Compound	Space group	Theory	Result
tetragonal Pt7ScCa2As3(105) slab	I-4m2, no. 119	DFT-r2SCAN	surface energy 1.3 J/m2
rhombohedral Fe2Ge3	R-3c, no. 167	DFT-r2SCAN	largest atomic moment 1.85 μB; magnetisation 0.00 T; size of the spin polarisation at Fermi level 0.00 %; lead of parallel spins over the best other order -92 meV per magnetic atom